First-principles data

r2SCAN+rVV10//rev-vdW-DF2 gives dissociation of adsorbed CCCC into 2 adsorbed C2 on the Al/Ir-terminated IrAl(110) surface (remark: not checked against measurements) a reaction energy for separately adsorbed reactants and products of -0.83 eV.
RPBE//r2SCAN+rVV10 gives the etch step (*Si)SiBr3 + Br(g) → *Si• + SiBr4(g) (Br• breaking the last Si-Si back bond) on Si(111), with one H on each top Si atom (1.15 nm² cell) (remark: not checked against measurements; its electronic state is in doubt; without the halogen atom's spin-orbit coupling) a final-state energy before desorption, relative to the separated reactants of -1.27 eV.
rev-vdW-DF2//r2SCAN+rVV10 predicts that the reaction GaMe3 → C3H8Ga* + H* (by C-H scission; GaMe3 = trimethylgallium) on clean Mo(110) surface (1.12 nm² supercell) (remark: not checked against measurements) has a ΔE_r for forming the adsorbed products from the non-interacting reactants of -2.07 eV.
rev-vdW-DF2 gives the surface reaction CCHCHC(C)CHC_ads → CCHCHCCHC_ads + C_ads over Ru(0001) (remark: not checked against measurements) a reaction energy for separately adsorbed reactants and products of -0.17 eV.
optB88-vdW//rev-vdW-DF2 gives the decomposition SiHCl* → SiH* + Cl* over Ni-terminated δ-Ni2Si(100), indexed with b < a < c (remark: not checked against measurements) a reaction energy for separately adsorbed reactants and products of -0.07 eV.
rev-vdW-DF2 gives the reaction CCOH* → CCO* + H* on Cu(111) (remark: not checked against measurements) a reaction energy for separately adsorbed reactants and products of -1.03 eV.
r2SCAN+rVV10//rev-vdW-DF2 predicts that the reaction SiCl3F* → SiCl2F* + Cl* on Si-terminated CoSi2(111) (remark: not checked against measurements) has a reaction energy for separately adsorbed reactants and products of -0.98 eV.
ωB97M-V//r2SCAN+rVV10 predicts that the reaction Mo(cht)(CO)3 → Mo(cht)(CO)2* + CO (Mo(cht)(CO)3 = tricarbonyl(cycloheptatriene)molybdenum) at a full inhibitor layer of (dimethylamino)trimethylsilane (bound by SiMe3(NMe2) + H* → SiC3H9* + C2H7N; 2.8 per nm²) on amorphous SiO2 with 4.1×10¹⁴ OH/cm² (1.45 nm² supercell) (remark: not checked against measurements; a spectator ligand has slipped on or left its metal; one patch of a glass that a learned potential made; the slab has a lower form) has a ΔE_r for forming the adsorbed products from the non-interacting reactants of 1.76 eV.
optB88-vdW//rev-vdW-DF2 gives *Ta(NH2)Cl2 → *Ta(HCl)(NH)Cl on ε-TaN(10-11) (N-terminated) (remark: this method puts whole depositions too far uphill) a reaction energy for separately adsorbed reactants and products of 1.61 eV.
optB88-vdW//r2SCAN+rVV10 predicts that the reaction O-H* + PH2(tBu) → O-PH(tBu)* + H2 (PH2(tBu) = (tert-butyl)phosphine) on amorphous HfO2 with 6.7×10¹⁴ OH/cm² (1.19 nm² supercell) (remark: not checked against measurements; one patch of a glass that a learned potential made; other bonds change too; the gaseous product is hardly bound there) has a ΔE_r for forming the adsorbed products from the non-interacting reactants of 0.52 eV.
optB88-vdW//rev-vdW-DF2 predicts that dissociation of adsorbed CH3CHCH into CH2CHCH* and H* on Si-terminated t-MoSi2(112) (tetragonal) (remark: not checked against measurements) has a reaction energy for separately adsorbed reactants and products of -0.28 eV.
r2SCAN+rVV10 gives the reaction aniline → C6H6N* + H* (by C-H scission) on bare WC(0001), ending in W (0.88 nm² supercell) (remark: not checked against measurements) a reaction energy from the separated reactants to the adsorbed products, with the surface annealed of -3.39 eV.
rev-vdW-DF2//r2SCAN+rVV10 predicts that the reaction SiMe2(NMe2)2 → SiMe2(NMe2)* + NMe2* (SiMe2(NMe2)2 = bis(dimethylamino)dimethylsilane) on amorphous Al2O3 with 7.2×10¹⁴ OH/cm² (1.11 nm² supercell) (remark: not checked against measurements; a product has no bond to the surface, and might desorb; one patch of a glass that a learned potential made; other bonds change too; the slab has a lower form) has a reaction energy from the separated reactants to the adsorbed products, with the surface annealed of -1.28 eV.
optB88-vdW//rev-vdW-DF2 gives the reaction Rh(CH3)(CO)2* → Rh(CO)2* + CH3* on Rh(211) (remark: this method puts whole depositions too far uphill) a reaction energy for separately adsorbed reactants and products of -0.26 eV.
r2SCAN+rVV10//rev-vdW-DF2 predicts that the Al(C2H5)3I* fragmentation step giving Al(C2H5)2I* + C2H5* on an Al3Sc(111) slab with an Al/Sc mixed termination (remark: this method puts whole depositions too far uphill; an adsorbate has partly split) has a reaction energy for separately adsorbed reactants and products of -0.83 eV.
r2SCAN+rVV10//rev-vdW-DF2 gives the reaction SiIOCH3* → CH3O* + SiI* on Si-terminated TaSi2(10-12) (remark: not checked against measurements; a pose with a barely broken bond is lower) a reaction energy for separately adsorbed reactants and products of -0.64 eV.
RPBE//r2SCAN+rVV10 gives the reaction Hf(NMe2)4 → Hf(NMe2)3* + NMe2* (dissociative adsorption) on clean β-Si3N4(0001) (1.50 nm² surface cell) (remark: not checked against measurements; other bonds change too) a reaction energy relative to the separated reactants of -2.14 eV.
r2SCAN+rVV10//rev-vdW-DF2 predicts that the reaction Ru(CH3)Cl(CO)3* → RuCl(CO)3* + CH3* on Al-terminated RuAl(100) (remark: this method puts whole depositions too far uphill) has a reaction energy for separately adsorbed reactants and products of -0.87 eV.
optB88-vdW//rev-vdW-DF2 gives the reaction CCC* → C2* + C* on Si-terminated NiSi2(111) (remark: not checked against measurements) a reaction energy for separately adsorbed reactants and products of 0.85 eV.
rev-vdW-DF2 predicts that dissociation of adsorbed C2H2 into 2 adsorbed CH on Pt(111) (remark: not checked against measurements) has a reaction energy for separately adsorbed reactants and products of -0.65 eV.
r2SCAN+rVV10 predicts that the reaction O-H* + (O)2Zr(C5H5)(NMe2)* → (O)3Zr(C5H5)* + HNMe2 (later ligand exchange; following O-H* + ZrCp(NMe2)3 → O-Zr(C5H5)(NMe2)2* + HNMe2 and then O-H* + O-Zr(C5H5)(NMe2)2* → (O)2Zr(C5H5)(NMe2)* + HNMe2; the grafted Zr is bonded to three O of the surface) on hydroxylated monoclinic ZrO2(-111) with 4.5×10¹⁴ cm⁻² bridging OH groups (1.33 nm² surface cell) (remark: not checked against measurements) has a reaction energy with products at infinite separation of 1.47 eV, an E_rxn, adsorbed final state, no desorption of 0.39 eV and an energy cost of desorbing the gaseous product from the surface of 1.08 eV.
rev-vdW-DF2//r2SCAN+rVV10 predicts that the reaction MoO2(acac)2 → C10H13MoO6* + H* (by C-H scission; MoO2(acac)2 = bis(acetylacetonato)dioxomolybdenum) on clean W(110) surface (1.48 nm² supercell) (remark: not checked against measurements; other bonds change too) has a ΔE_r for forming the adsorbed products from the non-interacting reactants of -6.38 eV.
HSE06-D3(BJ)//r2SCAN+rVV10 gives the reaction TiCl4 → TiCl3* + Cl* on amorphous TiO2 with 4.1×10¹⁴ OH/cm² (1.46 nm² supercell) (remark: not checked against measurements; one patch of a glass that a learned potential made) a ΔE_r for forming the adsorbed products from the non-interacting reactants of -1.28 eV.
RPBE//rev-vdW-DF2 gives the reaction HCO* → CH* + O* on Ru/Si-terminated CsCl-type RuSi(110) (remark: not checked against measurements) a reaction energy for separately adsorbed reactants and products of -0.01 eV.